ZrTiZn₄ (space group F4̄3m, #216), +2.25% biaxial strain in the (001) plane by BEEF-vdW → magnetic moment per atom 0.40 μ_B/atom
HfTi₂S₆ (space group P3̄1m, #162), -1.5% biaxial strain in the (0001) plane by HSE06+D3(BJ) → calculated VBM–CBM gap 0.63 eV
NbVO₅ (space group Ama2, #40), +3.6% biaxial strain in the (001) plane, other dimensions held by DFT-r2SCAN → lowest zone-centre optic mode frequency (negative when imaginary) 93.11 cm-1, ⟨ε∞⟩ 3.356, polarization-averaged long-wavelength refractive index 1.832
Ba2ZnTeO6 (space group Fm-3m) by DFT-PBEsol → calculated density 7.002 g cm⁻³, average distance from each atom to its closest neighbor 2.149 angstrom, a-axis lattice constant 8.116 angstrom, Te-site bond length averaged over the 6 nearest neighbours 1.949 angstrom